First-principles data

With r²SCAN, we obtain for an O atom (bonded to 1 In, 1 Ga and 1 Zn; 3.06 Å from the defect) at an O vacancy (charge 0; the missing O was bonded to 2 In and 1 Ga; nearest metals In at 1.7 Å, Ga at 1.7 Å, In at 1.8 Å, Zn at 3.4 Å and In at 3.8 Å) in amorphous InGaZnO4 of low density (4.75 g/cm³) (remark: not checked against measurements; a learned potential made the glass; with the core hole its sign may differ) an initial-state ΔBE(O 1s) vs. the O mean in the defect-free film of -0.71 eV and a defect-induced initial-state shift in the O 1s binding energy of the same atom of -0.09 eV.